Calculated properties

Crystal, Space group, Theory, Theoretical minimum direct band gap [eV]
LaICl3, P21/m, hybrid DFT (HSE06), 2.14